Calculated properties

Si2H6 adsorbed on the hydroxylated (010) surface of β-Ga2O3 bearing 5.8 terminal OH/nm² and 5.8 bridging OH/nm², molecular adsorption, coverage 0.73 nm⁻² by HSE06-D3//r²SCAN+rVV10 (remark: not checked against measurements) → adsorption energy (negative if bound) -0.56 eV
Ru(EtCp)2 adsorbed on aminated monoclinic HfO2(001), with 3.8 bridging NH2 and 3.8 bridging OH per nm², coverage 0.95 per nm², intact by RPBE-D3//r²SCAN+rVV10 (remark: not checked against measurements; the surface is metastable, as it has a lower form) → adsorption energy (negative if bound) -1.01 eV
MoF5 adsorbed on Si-terminated Mo3Si(110) precovered with 3.0 N(CH3)2 per nm², 1.35 nm² cell by rev-vdW-DF2 (remark: this method missed its lab check on clean surfaces; the layer rearranges into a higher form than its reference, and a lower one may exist) → adsorption energy (negative if bound) -2.53 eV
HI on Si-terminated NbSi2(10-12) with 5.2 I atoms per nm² preadsorbed, surface cell area 1.53 nm² by RPBE//rev-vdW-DF2 (remark: the same calculation in rev-vdW-DF2 missed its lab check on clean surfaces) → adsorption energy (negative if bound) 0.03 eV, change in adsorption energy from the clean surface (positive if weaker) -0.07 eV